Calculated properties

- amorphous In-Ga-Zn oxide (In:Ga:Zn = 1:4:1), O atom (bonded to 3 Ga; 2.85 Å from the defect) at an O vacancy holding two H (charge 0; as two H on metals; the missing O was bonded to 1 In, 1 Ga and 1 Zn; nearest metals Ga at 1.7 Å, Zn at 2.1 Å, In at 2.3 Å, Ga at 3.3 Å and Ga at 3.7 Å): DFT-r2SCAN (remark: not checked against measurements; a learned potential made the glass; with the core hole its sign may differ) initial-state O 1s binding-energy shift (relative to its element's mean in the defect-free film) -0.21 eV, initial-state O 1s binding-energy shift (relative to the same atom without the defect) 0.08 eV
- amorphous In-Zn oxide (In:Zn = 1:5), O atom (bonded to 2 In and 2 Zn; 2.53 Å from the defect) at an O vacancy (charge +2; the missing O was bonded to 4 Zn; nearest metals Zn at 1.9 Å, Zn at 2.2 Å, Zn at 2.5 Å, Zn at 2.5 Å and Zn at 3.3 Å): DFT-r2SCAN (remark: not checked against measurements; a learned potential made the glass; without the cell's charged background, about 0.2 eV higher per unit of positive charge; with the core hole its sign may differ) initial-state O 1s binding-energy shift (relative to its element's mean in the defect-free film) 0.85 eV, initial-state O 1s binding-energy shift (relative to the same atom without the defect) 0.72 eV
- amorphous oxide of Ga and Zn in the atomic ratio 2:1, O atom (of a hydroxyl; neighbours Ga at 1.88 Å (which has 5 O), Zn at 2.09 Å (5 O); H at 0.966 Å; 0.97 Å from the defect) at interstitial H (charge -1; as a hydroxyl; nearest metals Ga at 2.4 Å, Zn at 2.7 Å, Ga at 2.7 Å, Ga at 3.0 Å and Zn at 3.1 Å): DFT-r2SCAN (remark: not checked against measurements; a learned potential made the glass; metals trap two of the electrons; without the cell's charged background, about 0.2 eV higher per unit of positive charge; with the core hole its sign may differ) initial-state O 1s binding-energy shift (relative to its element's mean in the defect-free film) 0.18 eV, initial-state O 1s binding-energy shift (relative to the same atom without the defect) 0.71 eV
- low-density amorphous InGaZnO4 (5.24 g/cm³), O atom (bonded to 1 In and 2 Zn; to 1 In, 1 Ga and 2 Zn without the defect; 3.05 Å from the defect) at interstitial H (charge -1; as a hydroxyl; nearest metals Zn at 2.5 Å, Zn at 2.6 Å, In at 2.8 Å, Ga at 2.9 Å and Zn at 3.1 Å): DFT-r2SCAN (remark: not checked against measurements; a learned potential made the glass; the structure isn't a minimum in HSE06; metals trap two of the electrons, and in HSE06 such forms are almost never as stable as charge +1; without the cell's charged background, about 0.2 eV higher per unit of positive charge; with the core hole its sign may differ) initial-state O 1s binding-energy shift (relative to its element's mean in the defect-free film) -0.44 eV, initial-state O 1s binding-energy shift (relative to the same atom without the defect) -0.94 eV
- amorphous oxide with a metal composition of In:Ga:Zn = 3:1:1, O atom (bonded to 2 In and 2 Zn; to 2 In and 1 Zn without the defect; 2.63 Å from the defect) at an O vacancy holding one H (charge -1; as H on metal; the missing O was bonded to 2 In and 2 Zn; nearest metals Zn at 1.7 Å, In at 2.2 Å, Zn at 2.3 Å, In at 2.6 Å and Zn at 3.7 Å): DFT-r2SCAN (remark: not checked against measurements; a learned potential made the glass; it may ionize in a larger cell; metals trap two of the electrons, and in HSE06 such forms are almost never as stable as charge +1; without the cell's charged background, about 0.2 eV higher per unit of positive charge; with the core hole its sign may differ) initial-state O 1s binding-energy shift (relative to its element's mean in the defect-free film) 0.01 eV, initial-state O 1s binding-energy shift (relative to the same atom without the defect) 0.20 eV
- amorphous Ga-Zn oxide (Ga:Zn = 1:2), O atom (bonded to 2 Ga and 1 Zn; 3.48 Å from the defect) at interstitial H (charge +1; as a hydroxyl; nearest metals Zn at 2.4 Å, Zn at 2.5 Å, Zn at 2.6 Å, Zn at 3.2 Å and Zn at 3.2 Å): DFT-r2SCAN (remark: not checked against measurements; a learned potential made the glass; without the cell's charged background, about 0.2 eV higher per unit of positive charge; with the core hole its sign may differ) initial-state O 1s binding-energy shift (relative to its element's mean in the defect-free film) -0.02 eV, initial-state O 1s binding-energy shift (relative to the same atom without the defect) -0.02 eV
- amorphous oxide with a metal composition of In:Ga:Zn = 1:3:2, O atom (bonded to 1 Ga and 3 Zn; 3.92 Å from the defect) at interstitial H (charge +1; as a hydroxyl; nearest metals Zn at 2.4 Å, In at 2.5 Å, Zn at 2.6 Å, Ga at 2.8 Å and Zn at 3.5 Å): DFT-r2SCAN (remark: not checked against measurements; a learned potential made the glass; without the cell's charged background, about 0.2 eV higher per unit of positive charge; with the core hole its sign may differ) initial-state O 1s binding-energy shift (relative to its element's mean in the defect-free film) 0.01 eV, initial-state O 1s binding-energy shift (relative to the same atom without the defect) 0.12 eV
- amorphous In-Ga oxide (In:Ga = 1:2), O atom (bonded to 1 In and 2 Ga; 3.14 Å from the defect) at an O vacancy with one H 3.4 Å away (charge +1; as H on metal; the missing O was bonded to 1 In and 3 Ga; the metals nearest to the vacant site are Ga at 1.8 Å, Ga at 2.0 Å, Ga at 2.2 Å, In at 2.7 Å and Ga at 3.3 Å): DFT-r2SCAN (remark: not checked against measurements; a learned potential made the glass; without the cell's charged background, about 0.2 eV higher per unit of positive charge; with the core hole its sign may differ) initial-state O 1s binding-energy shift (relative to its element's mean in the defect-free film) -0.30 eV, initial-state O 1s binding-energy shift (relative to the same atom without the defect) 0.02 eV